Simulation summary

Li6Cs2SeS3 (Cm, No. 8) was studied in r2SCAN+rVV10, where its density equals 3.01 g/cm³, its energy above competing phases equals 49 meV/atom and its cohesive energy equals 3.35 eV/atom.

Within r2SCAN+rVV10, AuBaO2 (P4/mmm, No. 123) is found to have a density of 9.12 g/cm³, a cohesive energy of 4.55 eV/atom and a states at Fermi level of 0.11 per eV per atom.

Within r2SCAN+rVV10, GaNaRb2Sb2 (Ibam, No. 72) is found to have a density of 4.12 g/cm³, an energy above competing phases of -34 meV/atom and a cohesive energy of 2.47 eV/atom.

ReMoWNb (F-43m, No. 216) was studied in rev-vdW-DF2, where its density equals 14.58 g/cm³, its energy above competing phases equals -3 meV/atom and its states at Fermi level equals 0.38 per eV per atom.

Within r²SCAN, InAuCe (F-43m, No. 216) is found to have a density of 9.12 g/cm³, an energy above competing phases of 112 meV/atom, a cohesive energy of 3.95 eV/atom and a states at Fermi level of 1.94 per eV per atom.

Within r²SCAN, MoLiN2 (R3m, No. 160) is found to have a density of 5.65 g/cm³, a cohesive energy of 4.82 eV/atom and a states at Fermi level of 0.594 per eV per atom.

BiPb2NaTe4 (P2/m, No. 10) was studied in r2SCAN+rVV10, where its density equals 7.31 g/cm³, its energy above competing phases equals 33 meV/atom and its cohesive energy equals 3.02 eV/atom.

Sc2SrTe4 (P2/c, No. 13) was studied in r2SCAN+rVV10, where its density equals 4.88 g/cm³ and its cohesive energy equals 4.51 eV/atom.

NbCuOF4 (C2, No. 5) was studied in r²SCAN, where its density equals 4.25 g/cm³, its energy above competing phases equals 85 meV/atom and its cohesive energy equals 5.02 eV/atom.

RbCsSiTe3 (C2/m, No. 12) was studied in r2SCAN+rVV10, where its density equals 4.16 g/cm³, its energy above competing phases equals 7 meV/atom and its cohesive energy equals 3.14 eV/atom.

Within r²SCAN, GeF3 (P2_1/c, No. 14) is found to have a density of 3.81 g/cm³, an energy above competing phases of -1 meV/atom and a cohesive energy of 4.06 eV/atom.

TiLi2S3 (Imm2, No. 44) was studied in r2SCAN+rVV10, where its density equals 2.67 g/cm³, its energy above competing phases equals 26 meV/atom and its cohesive energy equals 4.44 eV/atom.

Within r2SCAN+rVV10, InTl3Cl4 (Pmm2, No. 25) is found to have a density of 6.18 g/cm³, an energy above competing phases of 25 meV/atom and a cohesive energy of 3.02 eV/atom.

InNbPd2 (Fm-3m, No. 225) was studied in r²SCAN, where its density equals 10.30 g/cm³, its cohesive energy equals 4.60 eV/atom and its states at Fermi level equals 0.52 per eV per atom.

Within r²SCAN, Al6Ti2SiC (R-3m, No. 166) is found to have a density of 3.25 g/cm³, an energy above competing phases of 209 meV/atom, a cohesive energy of 4.52 eV/atom and a states at Fermi level of 0.44 per eV per atom.

Measurements on KH2PO4 (tetragonal, I-42d) find a density of 2.338 g/cm³ (specific gravity). Within r2SCAN+rVV10, ferroelectric KDP (KH2PO4) is found to have a density of 2.40 g/cm³, an energy above competing phases of -25 meV/atom and a cohesive energy of 4.57 eV/atom.

Cr2Cs2O7 (Cm, No. 8) was studied in r²SCAN, where its density equals 3.71 g/cm³, its energy above competing phases equals 28 meV/atom and its cohesive energy equals 4.58 eV/atom.

IrLaP (P2_13, No. 198) was studied in r²SCAN, where its density equals 9.58 g/cm³, its cohesive energy equals 6.17 eV/atom and its states at Fermi level equals 0.43 per eV per atom.

GeCl2 (Pnma) was studied in rev-vdW-DF2, where its density equals 3.19 g/cm³ and its energy above competing phases equals -74 meV/atom.

ZrTe2O6 (P2_1, No. 4) was studied in r²SCAN, where its density equals 4.98 g/cm³ and its cohesive energy equals 4.98 eV/atom.

Measurements on PdH (Fm-3m) find a cohesive energy of 3.29 eV per atom. PdH (P3m1, No. 156) was studied in r²SCAN, where its density equals 9.82 g/cm³, its cohesive energy equals 3.30 eV/atom and its states at Fermi level equals 0.223 per eV per atom.

Sn2CaF6 (Pnnm, No. 58) was studied in r²SCAN, where its density equals 3.85 g/cm³, its energy above competing phases equals 55 meV/atom and its cohesive energy equals 4.51 eV/atom.

Within r2SCAN+rVV10, Bi2Pb5O4F8 (Imm2, No. 44) is found to have a density of 8.59 g/cm³, an energy above competing phases of 84 meV/atom and a cohesive energy of 4.11 eV/atom.

Zn4SbPI2 (Pc, No. 7) was studied in r2SCAN+rVV10, where its density equals 4.98 g/cm³, its energy above competing phases equals 30 meV/atom and its cohesive energy equals 2.32 eV/atom.